Calculated properties

Task: estimate the GGA-PBEsol result for SrZrRh$_{2}$ [P4/mmm].
Answer: bulk modulus 102 GPa

Task: estimate the MACE-MPA-0 (machine-learned potential) result for Ba$_{2}$Ag [I4/mmm].
Answer: bulk modulus 15 GPa

Q: What does PET-OMat-S (machine-learned potential) give for Nb$_{3}$IrPt$_{2}$ [P4/mmm]?
A: The bulk modulus is 227 GPa.

Q: What does PET-OMat-S (machine-learned potential) give for Ca2Mg4PdPt3 [Amm2]?
A: The bulk modulus is 69 GPa.

Task: estimate the PET-OMAD-S (machine-learned potential) result for Mg3PtGa3Ge2 [P-62m].
Answer: bulk modulus 78 GPa

Q: What does GGA-PBEsol give for SrMgOTe [P63mc]?
A: The bulk modulus is 48 GPa.

Q: What does GGA-PBEsol give for GaB$_{2}$As$_{2}$Sb [I$\bar{4}$m2]?
A: The bulk modulus is 98 GPa.

Q: What does rVV10 give for CaTlSCl [R3m]?
A: The bulk modulus is 29 GPa.

Task: estimate the GGA-PBEsol result for MgZn$_{2}$S$_{2}$Se [I$\bar{4}$m2].
Answer: bulk modulus 67 GPa

Task: estimate the MACE-MPA-0 (machine-learned potential) result for AuCdAlTe$_{3}$ [Cm].
Answer: bulk modulus 42 GPa

Q: What does PET-OMat-S (machine-learned potential) give for Nb6NiGa [Pm-3]?
A: The bulk modulus is 162 GPa.

Q: What does HSE give for Li$_{3}$HfZr$_{2}$Se$_{6}$ [P$\bar{3}$1m]?
A: The bulk modulus is 57 GPa.

Task: estimate the EAM (force field) result for Pd$_{3}$Al [P4/mbm] (remark: doubtful).
Answer: bulk modulus 153 GPa

Task: estimate the PET-OMAD-S (machine-learned potential) result for K$_{5}$AuO$_{2}$Te [P4/mmm].
Answer: bulk modulus 23 GPa

Q: What does GGA-PBEsol give for Pt$_{2}$AuZn$_{3}$ [P4/mmm]?
A: The bulk modulus is 175 GPa.

Task: estimate the GGA-PBEsol result for Fr$_{2}$CsK$_{3}$Br$_{6}$ [C2/m].
Answer: bulk modulus 13 GPa

Q: What does GGA-PBEsol give for In$_{2}$GaPSb$_{2}$ [P3m1]?
A: The bulk modulus is 51 GPa.

Task: estimate the PET-OMAD-S (machine-learned potential) result for Ti3W5 [I-4m2].
Answer: bulk modulus 211 GPa

Q: What does GGA-PBEsol give for Li2Tl2STe3 [C2]?
A: The bulk modulus is 27 GPa.

Q: What does r²SCAN give for Cs2KAlCl6 [Fm-3m, cubic]?
A: The bulk modulus is 22 GPa.

Task: estimate the GGA-PBEsol result for Mg$_{2}$CdZnSeS$_{3}$ [Pm].
Answer: bulk modulus 59 GPa

Task: estimate the PET-OMat-S (machine-learned potential) result for RuTeSe [Pmn2$_{1}$].
Answer: bulk modulus 117 GPa

Task: estimate the GGA-PBEsol result for Cs$_{3}$SO$_{4}$H [P$\bar{4}$3m].
Answer: bulk modulus 21 GPa

Q: What does MACE-MPA-0 (machine-learned potential) give for SnGe$_{4}$Si [Imm2]?
A: The bulk modulus is 67 GPa.